r2SCAN meta-GGA run on a-InGaZnO4 at a low density of 5.53 g/cm³, O atom (bonded to 1 In, 1 Ga and 1 Zn; 2.86 Å from the defect) at interstitial H (charge -1; as H on metal; nearest metals Zn at 1.8 Å, In at 1.9 Å, Ga at 2.6 Å, Zn at 2.7 Å and Ga at 3.4 Å) (remark: such values missed their lab check; a learned potential made the glass; usually not the lowest form at this charge) finished: ¹⁷O C_Q = 5.30 MHz, asymmetry parameter of the nuclear quadrupole interaction = 0.81
r2SCAN meta-GGA run on a-In–Ga–Zn–O with cation ratio In:Ga:Zn = 1:1:2, O atom (bonded to 2 In and 2 Zn; 2.96 Å from the defect) at an O vacancy holding one H (charge -1; as H on metal; the missing O was bonded to 1 In and 2 Zn; nearest metals Zn at 1.9 Å, Zn at 2.3 Å, Zn at 2.9 Å, In at 2.9 Å and Zn at 3.3 Å) (remark: such values missed their lab check; a learned potential made the glass; it may ionize in a larger cell; metals trap two of the electrons, and in HSE06 such forms are almost never as stable as charge +1; includes a lasting rearrangement of the glass) finished: ¹⁷O C_Q = 2.29 MHz, asymmetry parameter of the nuclear quadrupole interaction = 0.80
LAK on r²SCAN geometries run on a-In–Ga–Zn–O with cation ratio In:Ga:Zn = 2:1:1, O atom (bonded to 4 In; 3.00 Å from the defect) at an O vacancy holding one H (charge +1; as H on metal; the missing O was bonded to 3 In and 1 Zn; nearest metals In at 1.9 Å, In at 2.5 Å, Zn at 2.6 Å, In at 2.7 Å and In at 3.3 Å) (remark: such values missed their lab check; a learned potential made the glass; includes a lasting rearrangement of the glass) finished: ¹⁷O C_Q = -2.62 MHz
HSE06 on r²SCAN geometries run on indium zinc oxide (amorphous, 1 In per 5 Zn), O atom (bonded to 4 Zn; 2.83 Å from the defect) at an O vacancy holding one H (charge +1; as H on metal; the missing O was bonded to 1 In and 3 Zn; nearest metals Zn at 1.9 Å, Zn at 2.0 Å, In at 2.4 Å, Zn at 2.8 Å and Zn at 3.1 Å) (remark: such values missed their lab check; a learned potential made the glass) finished: ¹⁷O C_Q = 2.16 MHz
r2SCAN meta-GGA run on gallium zinc oxide (amorphous, 1 Ga per 2 Zn), O atom (bonded to 1 Ga and 2 Zn at 1.86 to 2.00 Å), defect-free quenched configuration #2 (remark: such values missed their lab check; a learned potential made the glass; the sign means little, as η is near 1) finished: ¹⁷O C_Q = 4.58 MHz, asymmetry parameter of the nuclear quadrupole interaction = 0.90
HSE06 on r²SCAN geometries run on amorphous In2O3, O atom (of a hydroxyl; neighbours In at 2.14 Å (which has 6 O), In at 2.17 Å (6 O), In at 2.20 Å (5 O); H at 1.044 Å; 1.04 Å from the defect) at interstitial H (charge +1; as a hydroxyl; nearest metals In at 2.5 Å, In at 2.6 Å, In at 2.7 Å, In at 2.7 Å and In at 2.7 Å) (remark: such values missed their lab check; a learned potential made the glass; the sign means little, as η is near 1) finished: ¹⁷O C_Q = 2.82 MHz, asymmetry parameter of the nuclear quadrupole interaction = 0.97
LAK on r²SCAN geometries run on a-In–Ga–Zn–O with cation ratio In:Ga:Zn = 3:1:2, O atom (bonded to 1 In, 1 Ga and 1 Zn; 2.02 Å from the defect) at an O vacancy (charge +2; the missing O was bonded to 1 In, 1 Ga and 2 Zn; nearest metals Zn at 2.0 Å, Zn at 2.3 Å, In at 2.6 Å, Ga at 2.6 Å and In at 3.3 Å) (remark: such values missed their lab check; a learned potential made the glass) finished: ¹⁷O C_Q = 4.85 MHz
HSE06 on r²SCAN geometries run on indium gallium oxide (amorphous, 1 In per 1 Ga), O atom (bonded to 3 In; 3.66 Å from the defect) at an O vacancy (charge +2; the missing O was bonded to 2 In and 1 Ga; nearest metals In at 2.1 Å, In at 2.4 Å, Ga at 2.6 Å, Ga at 3.6 Å and In at 3.7 Å) (remark: such values missed their lab check; a learned potential made the glass; includes a lasting rearrangement of the glass) finished: ¹⁷O C_Q = 6.08 MHz
HSE06 on r²SCAN geometries run on a-In–Ga–Zn–O with cation ratio In:Ga:Zn = 4:2:3, O atom (bonded to 1 In, 1 Ga and 1 Zn; 3.76 Å from the defect) at an O vacancy holding two H (charge +2; as one H on metal and a hydroxyl; the missing O was bonded to 4 In; nearest metals In at 2.1 Å, In at 2.3 Å, In at 2.6 Å, In at 2.6 Å and In at 3.3 Å) (remark: such values missed their lab check; a learned potential made the glass; the sign means little, as η is near 1) finished: ¹⁷O C_Q = 4.45 MHz
r²SCAN with semicore states run on a-In–Ga–Zn–O with cation ratio In:Ga:Zn = 5:1:3, O atom (bonded to 3 In at 2.11 to 2.16 Å), defect-free quenched configuration #2 (remark: such values missed their lab check; a learned potential made the glass) finished: ¹⁷O C_Q = 3.90 MHz
r2SCAN meta-GGA run on gallium zinc oxide (amorphous, 2 Ga per 1 Zn), O atom (neighbours Ga at 1.86 Å (which has 4 O), Ga at 1.91 Å (5 O), Ga at 1.98 Å (4 O); 2.23 Å from the defect) at an O vacancy holding one H (charge +1; as H on metal; the missing O was bonded to 3 Ga; nearest metals Ga at 1.8 Å, Ga at 2.0 Å, Ga at 2.3 Å, Zn at 3.2 Å and Ga at 3.3 Å) (remark: such values missed their lab check; a learned potential made the glass) finished: ¹⁷O C_Q = 5.79 MHz, asymmetry parameter of the nuclear quadrupole interaction = 0.52
HSE06 on r²SCAN geometries run on indium zinc oxide (amorphous, 1 In per 3 Zn), O atom (bonded to 3 In and 2 Zn; to 3 In and 1 Zn without the defect; 3.13 Å from the defect) at an O vacancy (charge +2; the missing O was bonded to 2 In and 2 Zn; nearest metals In at 2.1 Å, Zn at 2.6 Å, Zn at 2.6 Å, In at 2.7 Å and Zn at 3.2 Å) (remark: such values missed their lab check; a learned potential made the glass; includes a lasting rearrangement of the glass; the sign means little, as η is near 1) finished: ¹⁷O C_Q = -3.22 MHz
HSE06 on r²SCAN geometries run on amorphous In-Ga-Zn oxide (In:Ga:Zn = 1:1:4), O atom (bonded to 1 Ga and 3 Zn; 2.83 Å from the defect) at interstitial H (charge -1; as H on metal; nearest metals Zn at 1.7 Å, Zn at 1.8 Å, Zn at 2.4 Å, Zn at 2.6 Å and Zn at 2.6 Å) (remark: such values missed their lab check; a learned potential made the glass; usually not the lowest form at this charge) finished: ¹⁷O C_Q = 2.98 MHz
r2SCAN meta-GGA run on a-In–Ga–Zn–O with cation ratio In:Ga:Zn = 4:1:1, O atom (bonded to 3 In; 2.26 Å from the defect) at an O vacancy (charge +2; the missing O was bonded to 3 In and 1 Zn; nearest metals In at 2.4 Å, In at 2.4 Å, In at 2.5 Å, Zn at 2.5 Å and Zn at 3.2 Å) (remark: such values missed their lab check; a learned potential made the glass) finished: ¹⁷O C_Q = 4.42 MHz, asymmetry parameter of the nuclear quadrupole interaction = 0.37
HSE06 on r²SCAN geometries run on indium gallium oxide (amorphous, 2 In per 1 Ga), O atom (neighbours Ga at 1.92 Å (which has 4 O), Ga at 1.93 Å (6 O), In at 2.23 Å (4 O), In at 2.62 Å (7 O); 2.34 Å from the defect) at an O vacancy (charge 0; the missing O was bonded to 2 In and 1 Ga; nearest metals In at 1.5 Å, In at 1.8 Å, Ga at 1.9 Å, Ga at 3.5 Å and In at 3.6 Å) (remark: such values missed their lab check; a learned potential made the glass) finished: ¹⁷O C_Q = 3.93 MHz, asymmetry parameter of the nuclear quadrupole interaction = 0.44
LAK on r²SCAN geometries run on Ga2O3 in the amorphous phase, O atom (bonded to 3 Ga; 1.95 Å from the defect) at an O vacancy (charge +2; the missing O was bonded to 3 Ga; nearest metals Ga at 2.2 Å, Ga at 2.4 Å, Ga at 2.7 Å, Ga at 3.4 Å and Ga at 3.5 Å) (remark: such values missed their lab check; a learned potential made the glass) finished: ¹⁷O C_Q = 4.66 MHz
LAK on r²SCAN geometries run on a-In–Ga–Zn–O with cation ratio In:Ga:Zn = 3:1:1, O atom (bonded to 3 In and 1 Ga; 3.62 Å from the defect) at interstitial H (charge -1; as a hydroxyl; nearest metals In at 2.5 Å, Zn at 2.7 Å, In at 2.7 Å, In at 2.8 Å and Zn at 3.1 Å) (remark: such values missed their lab check; a learned potential made the glass; it may ionize in a larger cell; metals trap two of the electrons, and in HSE06 such forms are almost never as stable as charge +1) finished: ¹⁷O C_Q = -3.45 MHz
LAK on r²SCAN geometries run on a-In–Ga–Zn–O with cation ratio In:Ga:Zn = 1:3:2, O atom (bonded to 2 In, 1 Ga and 1 Zn at 2.02 to 2.31 Å), defect-free quenched configuration #1 (remark: such values missed their lab check; a learned potential made the glass) finished: ¹⁷O C_Q = 2.93 MHz
HSE06 on r²SCAN geometries run on a-In–Ga–Zn–O with cation ratio In:Ga:Zn = 10:1:1, O atom (bonded to 3 In and 1 Zn; 2.55 Å from the defect) at interstitial H (charge -1; as H on metal; nearest metals In at 2.0 Å, In at 2.0 Å, In at 2.5 Å, In at 3.0 Å and Zn at 3.1 Å) (remark: such values missed their lab check; a learned potential made the glass; usually not the lowest form at this charge) finished: ¹⁷O C_Q = -2.25 MHz
LAK on r²SCAN geometries run on a-In–Ga–Zn–O with cation ratio In:Ga:Zn = 2:1:2, O atom (bonded to 1 In, 1 Ga and 1 Zn at 1.82 to 2.13 Å), defect-free quenched configuration #2 (remark: such values missed their lab check; a learned potential made the glass) finished: ¹⁷O C_Q = 4.81 MHz
HSE06 on r²SCAN geometries run on indium gallium oxide (amorphous, 1 In per 2 Ga), O atom (bonded to 2 In and 2 Ga; 3.10 Å from the defect) at an O vacancy (charge +2; the missing O was bonded to 2 In and 1 Ga; nearest metals Ga at 2.1 Å, In at 2.4 Å, In at 2.7 Å, Ga at 3.0 Å and Ga at 3.4 Å) (remark: such values missed their lab check; a learned potential made the glass) finished: ¹⁷O C_Q = -2.29 MHz
r²SCAN with semicore states run on gallium zinc oxide (amorphous, 1 Ga per 5 Zn), O atom (bonded to 4 Zn at 1.97 to 2.09 Å), defect-free quenched configuration #1 (remark: such values missed their lab check; a learned potential made the glass) finished: ¹⁷O C_Q = 1.40 MHz
r2SCAN meta-GGA run on a-In–Ga–Zn–O with cation ratio In:Ga:Zn = 2:3:1, O atom (bonded to 2 Ga and 2 Zn; 2.73 Å from the defect) at interstitial H (charge -1; as H on metal; nearest metals Zn at 1.6 Å, Ga at 2.6 Å, Ga at 2.7 Å, Ga at 3.1 Å and Ga at 3.1 Å) (remark: such values missed their lab check; a learned potential made the glass; usually not the lowest form at this charge) finished: ¹⁷O C_Q = -3.11 MHz, asymmetry parameter of the nuclear quadrupole interaction = 0.49
HSE06 on r²SCAN geometries run on amorphous In-Zn oxide (In:Zn = 1:1), O atom (bonded to 2 In and 2 Zn; 3.18 Å from the defect) at interstitial H (charge +1; as a hydroxyl; nearest metals Zn at 2.3 Å, Zn at 2.5 Å, In at 2.6 Å, Zn at 2.9 Å and In at 2.9 Å) (remark: such values missed their lab check; a learned potential made the glass) finished: ¹⁷O C_Q = -2.14 MHz